- InGaZnO₄ in a low-density amorphous state at 5.24 g/cm³, Ga atom (bonded to 4 O; 3.42 Å from the defect) at an O vacancy holding two H (charge +2; as one H on metal and a hydroxyl; the missing O was bonded to 2 Ga and 2 Zn; nearest metals Ga at 1.8 Å, Ga at 1.9 Å, Zn at 2.6 Å, Zn at 3.4 Å and Zn at 3.6 Å): DFT (r2SCAN) (remark: such values missed their lab check; a learned potential made the glass; includes a lasting rearrangement of the glass) nuclear quadrupole coupling constant C_Q of ⁷¹Ga -11.3 MHz, quadrupolar asymmetry parameter ηQ 0.54